Simulation summary

When ZnNi3N in Pm-3m is calculated with r²SCAN, the density is 8.21 g/cc, the energy relative to the most stable decomposition products is -8 meV atom⁻¹, the cohesive energy is 4.22 eV/atom and the electronic DOS g(EF) is 0.48 per eV per atom.